Calculated properties

Within PBEsol (partly with r2SCAN force constants) + T-matrix and Boltzmann transport, nitrogen-site arsenic in β-silicon nitride (N(6h) site, charge state 0, As displaced off-site on relaxation, defect density 1e20 cm⁻³, isotropic average) (remark: the same calculation in r2SCAN missed its lab check; may not be converged in the phonon mesh; this method makes the pure crystal's conductivity far too high) is found to have an added thermal resistivity at 300 K of 10 m K/kW.